GaLiBr4(010) surface (P2_1/c), Li termination above Br, from the bulk band edges; r2SCAN+rVV10; ionization potential 7.47 eV
SnGe3Te4(110) surface (Pmn2_1), Te termination above Ge; r2SCAN+rVV10; mean E_surf 0.35 J/m^2; average of the principal surface stresses (mean of both faces, tension positive) 0.0 N/m